Simulation summary

DFT (PBEsol) run on FeNiO₃ (R-3) finished: N(E) within ~0.2 eV of E_F = 0.683 states/eV per atom, maximum local spin moment = 1.296 Bohr magnetons
MS2 run on LaCu5 (P6/mmm), on the lattice of LaCo5 finished: N(E) within ~0.2 eV of E_F = 0.618 states/eV per atom
DFT-LDA run on PtGe (platinum monogermanide) (F-43m) finished: N(E) within ~0.2 eV of E_F = 0.418 states/eV per atom, average v_F = 9.596 10⁵ m/s, relative energy vs. the Pnma polymorph = 394.3 meV/atom
PW91 run on CuAlTe2 (I-42d) finished: calculated min. direct gap = 1.192 eV; vs expt.: band gap = 2.06 eV
PBE+D3(BJ) run on HgBiO₂ (C2/m) finished: D_calc = 9.460 g/cm^3, average distance from each atom to its closest neighbor = 2.219 Å, unit-cell parameter a = 13.24 Å, b-axis lattice constant = 3.608 Å, c = 6.585 Å, lattice parameter β (conventional cell) = 99.81 °
GW (G0W0@PBE) run on AlSb (F-43m) finished: calculated electronic band gap = 1.7 eV; vs expt.: band gap = 1.62 eV (300 K)
Stillinger-Weber (force field) run on Zn₇S₂Se₅ (R3m), +2.25% uniaxial strain along [0001], other dimensions held finished: strain energy = 4.161 meV/atom, applied uniaxial stress (σ > 0 for tension) = 2.673 GPa
r2SCAN meta-GGA run on LiCrGeO₄ (Pnma) finished: total magnetic moment per atom = 0.4 μ_B/atom